First-principles data

[r2SCAN meta-GGA] filled skutterudite BaIr4As12: total magnetic moment per atom = 0.00 μB per atom
[r2SCAN meta-GGA] YSeF (space group P63/mmc): total magnetic moment per atom = 0.00 μB per atom
[r2SCAN meta-GGA] PdO2 (space group Pnnm): total magnetic moment per atom = 0.00 μB per atom
[r2SCAN meta-GGA] Na4HgTl (space group Fmmm): total magnetic moment per atom = 0.00 μB per atom
[DFT (PBE)] Cs3Al2S4Br (space group C2/m): total magnetic moment per atom = 0.00 μB per atom
[DFT (PBEsol)] TlAgTe (space group F-43m): total magnetic moment per atom = 0.00 μB per atom
[DFT (PBEsol)] Bi2FeAlO6 (space group C2/m): total magnetic moment per atom = 0.00 μB per atom
[DFT (PBE)] Li2Mn13Ge5 (space group R3m): total magnetic moment per atom = 0.25 μB per atom
[r2SCAN+U] AgMnF3 (space group Pnma): total magnetic moment per atom = 0.00 μB per atom
[DFT (PBE)] Ni2MnGa (space group I4/mmm): total magnetic moment per atom = 1.03 μB per atom; vs experiment: Ni2MnGa (Fm-3m): saturation moment per atom 1.05 μB
[r2SCAN+U] La2YMn3O9 (space group Pnma) (remark: the magnetic order is undecided): total magnetic moment per atom = 0.80 μB per atom
[r2SCAN meta-GGA] RbVMo2O8 (space group P-3m1) (remark: the magnetic order is undecided): total magnetic moment per atom = 0.17 μB per atom
[r2SCAN meta-GGA] LaNiSb (space group P63/mmc): total magnetic moment per atom = 0.00 μB per atom
[HSE06+D3] CrS (space group I4/m): total magnetic moment per atom = 0.00 μB per atom
[r2SCAN meta-GGA] Li3TcO5 (space group Cc): total magnetic moment per atom = 0.00 μB per atom
[r2SCAN meta-GGA] Hf2AlN MAX phase (space group P63/mmc): total magnetic moment per atom = 0.00 μB per atom